Simulation summary

| Compound | Case | Method | Remark | log10 of the site-normalized net reaction rate in s⁻¹ at 150 °C, with competing channels neglected | log10 of the site-normalized net reaction rate in s⁻¹ at 250 °C, with competing channels neglected | log10 of the site-normalized net reaction rate in s⁻¹ at 350 °C, with competing channels neglected | log10 of the site-normalized net reaction rate in s⁻¹ at 450 °C, with competing channels neglected |
|---|---|---|---|---|---|---|---|
| hydroxylated monoclinic HfO2(-111), with 2.3 terminal OH and 2.3 bridging OH per nm² | reaction O-H* + MoCl5 → O-MoCl4* + HCl (with that O pulled off the surface), 1.31 nm² cell, gas at 10 Pa | transition-state theory on r²SCAN+rVV10 | this method missed its lab check on sticking probabilities; a lower path may exist; includes a rearrangement of the surface; other bonds change too; with estimated vibrations | -0.9 | 1.8 | 3.5 | 4.0 |